Formula, System, Theory, Remark, Hf 4f7/2 BE shift from the substrate signal [eV], Initial-state Hf 4f7/2 chemical shift referenced to the substrate signal [eV], Final-state contribution to the Hf 4f7/2 core-level shift relative to the substrate peak [eV]
surface-hydroxylated m-HfO2(001) (7.6 OH_br/nm²), "Hf atom (bonded to 3 N and 2 C, and to 2 O of the surface) of intact adsorbed HfCp(NMe2)3, coverage 0.95 per nm²", r2SCAN ΔSCF on r2SCAN+rVV10 geometries, "its lab check passed, but had no case like this; partly dissociated, with a bond stretched by over 18%; at best metastable, as a reacted form is lower; less sure for a transition metal in a compound", -0.69, -0.55, -0.14